Computed values

Ti in place of Ni at the NiAl(110) / 3C-SiC(111) (Si-terminated) coincidence interface, one impurity atom per 1.16 nm², near-coincidence match of 10:14 surface cells, in-plane rotation 10.9°, misfit accommodated by straining SiC 1.4% and -0.6% by RPBE (remark: not checked against measurements; an idealized interface, with no sites tried inside the SiC) → segregation energy at the most stable site, relative to a substitutional site in bulk NiAl (negative = favorable segregation) -2.14 eV
a-In–Ga–Zn–O with cation ratio In:Ga:Zn = 2:1:1, nearest metal to an H on metal at an O vacancy holding two H (charge 0) by HSE06 ΔSCF on r2SCAN geometries (remark: not checked against measurements; a learned potential made the glass; some sites include a lasting rearrangement of the glass) → In 3d BE shift vs. the defect-free film's In mean (highest of 8 sites occupied by In) 0.68 eV, In 3d ΔBE spread (1σ over the 8 selected sites that are In) 0.23 eV, chemical shift of the In 3d binding energy with respect to its average in the defect-free film, averaged over the 5 In atoms bound to 4 O and 1 H 0.29 eV, chemical shift of the In 3d binding energy with respect to its average in the defect-free film, averaged over the 3 In atoms bound to 5 O and 1 H 0.09 eV
*CH₃CH(CH₃)NCHCH₃ → *CH₃CH(CH₃)NCCH₃ + *H on NiAl(100) (Al-terminated) by harmonic transition-state theory on rev-vdW-DF2 (remark: this method missed its lab check on barriers) → log10(kf/s⁻¹) at 200 °C 9.4, log10(kf/s⁻¹) at 300 °C 10.1, log10(kf/s⁻¹) at 400 °C 10.6, log10 of the backward rate constant in site⁻¹ s⁻¹ at 300 °C and unit coverages 7.5, log10 of the reactive sticking coefficient at 300 °C 0.0
amorphous-phase HfSiO₄, reaction Si-O + H2S → Si-SH + H-O of one molecule with one Si-O bond, for one representative 1.62 Å Si–O bond, attacked Si coordinated by 4 O, leaving O by 2 Si, Si–O–Si angle 138° by r2SCAN on r2SCAN+rVV10 geometries (remark: barely checked against measurements; a learned potential made the glass; probably about 0.2 eV too low, to judge by coupled cluster on molecules; the search is unsure in glasses with a metal) → transition-state energy relative to the gas-phase molecule and pristine glass 2.91 eV, barrier to reaction from the molecule's energetically most favourable state beside the bond 2.52 eV
hydroxylated m-HfO₂(001) (7.6 bridging OH nm⁻²), reaction O-H* + O-AlMe(OiPr)* → (O)2Al(OiPr)* + CH4 (later ligand exchange; following O-H* + AlMe2(OiPr) → O-AlMe(OiPr)* + CH4; the grafted Al is bonded to two O and one OH of the surface), simulation box cross-sectional area: 1.06 nm2 by rev-vdW-DF2//r2SCAN+rVV10 (remark: r2SCAN+rVV10 missed its lab check on barriers) → Ea 0.95 eV, Ea,rev (from adsorbed products) 1.09 eV
IrSi (space group #62), platinum diffusing interstitially, short axis b, intermediate axis a, long axis c by r2SCAN → net atomic charge of Pt from Bader analysis, lowest-energy state -0.76 e, magnetic moment of the platinum atom in the minimum-energy configuration 0 μ_B, relaxation volume in the lowest-energy state 20.6 Å³, shortest Pt-Si distance in the lowest-energy state 2.43 Å, shortest Pt-Ir distance in the lowest-energy state 2.77 Å
wurtzite GaN (space group #186), complex formed by a vacant nitrogen site and a sulfur atom occupying a nitrogen lattice site (VN–SN), net magnetization 0 μB (q = +2), 1 μB (q = +1) by r2SCAN (remark: the pair isn't bound at some charges; such values missed their lab check) → spectral width of the emission at T = 0 K (h⁺ capture, initial q = +1) 0.37 eV
MoP (space group #187), freestanding 3.02 nm thick membrane with (0001) surface orientation, made, 19 atomic layers, Mo-terminated on both sides, ordered H adlayer of 5.5 atoms/nm² on the top surface by RPBE on rescaled r2SCAN geometries (remark: not checked against measurements) → surface binding energy per adsorbed H atom with respect to ½ H₂ (negative if favourable, not ZPE-corrected) -0.66 eV
oxygen vacancy (V_O) in the vicinity of the SiO₂/Si(110) interface, 0.1 Å into the Si from interface 1, total charge 0, reaction: Si-Si + H2 → Si-H + H-Si by HSE06 (remark: one path at one site in one model; not checked against measurements) → forward activation energy 2.21 eV, Ea,rev 2.48 eV, ΔE_rxn -0.27 eV
La/V co-substituted Pca2₁ HfO₂ (La on 6.25% of cation sites, V on 6.25% of cation sites), stress-free, one Hf₂₈La₂V₂O₆₄ SQS, homogeneous ferroelectric reversal along the tetragonal-mediated path by PBEsol (remark: the same calculation in r2SCAN+rVV10 missed its lab check; the tetragonal structure is distorted; real films switch at far lower fields) → theoretical intrinsic coercivity from the steepest slope of the polarization-reversal path, forward 8.8 MV/cm, homogeneous-switching coercive field from the path's steepest slope, backward 10.5 MV/cm
monoclinic Ga₂O₃, complex formed by a magnesium atom occupying a gallium lattice site and an iron atom occupying a gallium lattice site (MgGa–FeGa), charge +1, spin 3/2, on the Ga site with 6 O at a mean 2.00 Å and the Ga site with 6 O at a mean 2.00 Å, about C1 symmetry, nucleus: Ga with 6 O at 1.92 to 2.12 Å, 3.09 Å from the atom with the most spin by HSE06 (remark: the ground state is unsure; the isotropic part lacks core polarization) → ⁶⁹Ga A-tensor eigenvalue of least magnitude 7.00 MHz, ⁶⁹Ga A-tensor eigenvalue of intermediate magnitude 7.40 MHz, largest-magnitude principal value of the ⁶⁹Ga hyperfine tensor 10.3 MHz
cubic Y2O3 (space group Ia-3), Al on Y's site next to a vacancy of O, charge +1, C1 symmetry, local vibrational mode: the only one, mainly a stretch of O-Al by HSE06 at r2SCAN's lattice (remark: its lab check passed, but had no case like this; may lie within the host's longitudinal optical band) → vibrational frequency in the harmonic approximation 641 1/cm